formula & system & method & remark & result \\
\hline
surface-hydroxylated α-Al$_{2}$O$_{3}$(0001) with bridge-bonded OH at an areal density of 15.3 nm⁻² & band of the O-H stretch of hydrogen-bonded OH bonded to two Al (the highest in wavenumber of 4 such; one mode per cell) at the reacting site before the step O-H* + O-MoF5* → (O)2MoF4* + HF (earlier: MoF6 binds at O-H and loses F as HF), supercell cross-section 1.4 nm² & rev-vdW-DF2 & such values missed their lab check in r2SCAN+rVV10 & harmonic vibrational wavenumber ν̃ 3692 cm-1 \\
one Li atom on free-standing monolayer InSe with one Se vacancy in the upper face & - & rev-vdW-DF2 on r2SCAN+rVV10 geometries & not checked against measurements & penetration barrier from above, relative to the landing site 1.10 eV; out-of-plane diffusion barrier across the sheet from the bottom side, from the landing site 1.18 eV \\
Si(111) surface with each topmost Si atom bonded to one H atom & etch step (*Si)3Si• + XeF2(g) → (*Si)3SiF + XeF(g) (the dangling bond taking F from XeF2), supercell cross-section 1.15 nm² & r2SCAN+rVV10 & not checked against measurements; other bonds change too & reaction energy ΔE$_{r}$ (free reactants to adsorbed products, desorption excluded) -6.01 eV \\
SiO$_{2}$(101) (α-cristobalite, single SiOH: 4.9 nm⁻²) & N atom (in C4H11NSi; bonded to 2 C and Si; accepting an H bond from O) of the adsorbed product of the step O-SiMe2(NMe2)* + H → O-SiMe2(NMeCH2)* + H2 (earlier: SiMe2(NMe2)2 binds at O-H and loses NMe2 as HNMe2), surface concentration Γ = 0.61 nm⁻² & PBEsol ΔSCF on r2SCAN+rVV10 geometries & not checked against measurements; the product may have lower forms & N 1s core-level binding energy minus that of N bonded to 2 C and one Si in SiMe2(NMe2)2(g) 1.15 eV \\
the aqueous cleavage of the Ge-O bond of GeCl3-OGeH3 (a cluster model of GeO2) by acid hydrolysis with H3O⁺ & 3 further explicit waters, etchant at 1 mol/L, associative path & ωB97M-V/SMD//B3LYP-D4 & this method missed its lab check & electronic part (gas phase) of the Gibbs activation barrier at 25 °C -3.1 kJ mol⁻¹; implicit solvation term in ΔG‡ (25 °C) 0.6 kJ mol⁻¹; ΔZPVE term in ΔG‡ (25 °C) 7.8 kJ mol⁻¹; thermal correction to ΔH‡ at 25 °C (ZPE not included) -4.9 kJ mol⁻¹; entropy correction (-TΔS) to the Gibbs activation energy at 25 °C 66.3 kJ mol⁻¹ \\
SiO$_{2}$-covered Si(001) & Si atom (bonded to 3 O at 1.64 to 1.66 Å and 1 Si at 2.32 Å; 1.4 Å from the defect's centre; 4.1 Å into the amorphous SiO2 from the interface) at an O vacancy (charge 0; 5.3 Å into the amorphous SiO2 from the interface) in a stack & PBEsol ΔSCF on HSE06 geometries & atoms' shifts narrowly missed their lab check; one small model of the interface; the frozen core made Si's shifts 12% too large in test molecules & E$_{B}$(Si 2p, with defect) − E$_{B}$(Si 2p, same atom without defect) -0.65 eV; contribution of initial-state effects to the silicon 2p XPS shift compared with the same atom without the defect -0.26 eV; Si 2p ΔBE, final-state part (with defect minus without, same atom) -0.39 eV \\
Pca2_1 ZrO$_{2}$:(Al,Y) with 6.25% Al and 6.25% Y on the cation sublattice and 3.12% charge-compensating V_O on the O sublattice & at zero stress, single quasirandom Zr$_{28}$Al$_{2}$Y$_{2}$O$_{62}$ supercell without domain walls, tensor axes: 1 long axis, 3 along P (P = 0 in fluorite) & r2SCAN+rVV10 & not checked against measurements; a more distorted form of the stress-free polar phase is lower & second-order elastic constant C44 73 GPa; second-order elastic constant C55 55 GPa; second-order elastic constant C66 98 GPa \\
aqueous-phase deprotonation step [Hf(HPO$_{4}$)(OH)$_{2}$(H$_{2}$O)$_{3}$] → [Hf(HPO$_{4}$)(OH)$_{3}$(H$_{2}$O)$_{2}$]⁻ + H⁺ & ligand, in any protonation state: phosphate & PBE0-D3(BJ)/SMD//B3LYP-D4 with no outer waters and a literature proton hydration energy & the same calculation in ωB97M-V/SMD missed its lab check; the method's mean absolute error on like measurements is 4.1 log units & pKa (25 °C) 2.9 \\
SbBr$_{3}$ on clean Cu(111) & molecular adsorption, coverage 1.14 nm⁻² & r2SCAN+rVV10 & at best metastable, as a reacted form is lower in r2SCAN+rVV10 & adsorption-induced deformation energy of the surface 0.03 eV; adsorbate distortion energy 0.38 eV; adsorbate-surface interaction energy E$_{int}$ at the adsorbed geometry -1.47 eV; nonlocal vdW term of the adsorption energy -0.64 eV; change in zero-point vibrational energy on adsorption -0.01 eV; maximum adsorbate vibrational wavenumber (harmonic approximation) 171 cm-1 \\
SiFI3 adsorbate on the Si termination of hexagonal MoSi2(10-11) & - & r2SCAN+rVV10//rev-vdW-DF2 & the same calculation in rev-vdW-DF2 missed its lab check & adsorption energy ΔE$_{ads}$ (exothermic negative) -0.70 eV; energy of formation from HF(g), SiH$_{4}$(g), HI(g) and H$_{2}$(g) -4.02 eV \\
monoclinic HfO$_{2}$($\bar{1}$11) hydroxylated to 2.3 bridged and 2.3 terminal OH groups/nm² & C atom (bonded to 3 F and C; one of 2 alike) of intact adsorbed hexafluoroacetylacetone (enol), surface concentration Γ = 0.76 nm⁻² & r2SCAN ΔSCF on r2SCAN+rVV10 geometries & not checked against measurements; at best metastable, as a reacted form is lower; a bond of the surface opens & C 1s XPS chemical shift vs. gas-phase Hhfac (reference C bound to 3 F and C, heavy-neighbor distances 1.34, 1.34, 1.34 and 1.52 Å) -1.60 eV; initial-state part of the C 1s shift (relative to C bonded to 3 F and C in gaseous Hhfac, 1.34, 1.34, 1.34 and 1.52 Å from its heavy neighbours) -0.34 eV; final-state (screening) part of the C 1s shift (relative to C bonded to 3 F and C in gaseous Hhfac, 1.34, 1.34, 1.34 and 1.52 Å from its heavy neighbours) -1.26 eV \\
the gas-phase reaction Ge(OMe)2 → GeH(OMe) + HCHO & - & ωB97M(2)//PBE0-D3(BJ) & not checked against measurements; the saddle lies below the separated products & H$_{TS}$ − H$_{reactants}$ at 298 K, single step 172.4 kJ mol⁻¹ \\
bare zinc-blende ZnS(110) & recoil ejection of S from the surface, PKA: S with 3 S–Zn bonds to the surface, depth from topmost atom: 0.01 Å, direction: outward normal, cell: 1.22 nm², temperature: 0 K & r²SCAN & - & mean length of its S-Zn bonds to the surface (before the kick) 2.27 Å; q(S) of the kicked atom (Bader partitioning, before recoil) -0.88 e; average net atomic charge (Bader) per Zn atom bonded to it before the recoil is applied 0.91 e \\
aqueous Si–N bond cleavage in SiF$_{3}$-NHSiH$_{3}$ (Si3N4 cluster model) by H2O with the assistance of H$_{2}$SO$_{4}$ & associative mechanism, 3 additional explicit waters, preformed etchant complex at 1 mol/L & ωB97M-V/SMD//B3LYP-D4 & this method missed its lab check & reactant complex (RC) electronic energy relative to infinitely separated reactants -26.6 kJ mol⁻¹; ΔE‡_el (separated reactants → TS1, Si-O bond formation) -21.2 kJ mol⁻¹; electronic energy of adduct IM1 with respect to the separated reactants -39.8 kJ mol⁻¹; ΔE(TS2, H transfer) relative to separated reactants -32.1 kJ mol⁻¹; INT2 (adduct) electronic energy relative to infinitely separated reactants -45.1 kJ mol⁻¹; relative electronic energy of TS3 (Si–O bond forming, separated reactants = 0) -45.6 kJ mol⁻¹ \\
SiMe3Cl adsorbed on β-Si3N4(0001) with 6.0 F and 6.0 NH per nm² & molecular adsorption, coverage 0.67 nm⁻² & r2SCAN+rVV10 & - & adsorption-induced deformation energy of the surface 0.02 eV; adsorbate distortion energy 0.01 eV; adsorbate-surface interaction energy E$_{int}$ at the adsorbed geometry -0.49 eV; nonlocal vdW term of the adsorption energy -0.29 eV \\
reaction AlCpCl* → Al(Cp)* + Cl* on Al/Co-terminated CoAl(110) & - & harmonic transition-state theory on r2SCAN+rVV10//rev-vdW-DF2 & the same calculation in rev-vdW-DF2 missed its lab check on barriers; the slab's lower magnetic state isn't used & log10 of the forward rate coefficient in s⁻¹ at 200 °C 2.7; log10 of the forward rate coefficient in s⁻¹ at 300 °C 4.4; log10 of the forward rate coefficient in s⁻¹ at 400 °C 5.6; base-10 logarithm of the per-site reverse rate constant in s⁻¹ at 300 °C and unit coverages 7.3 \\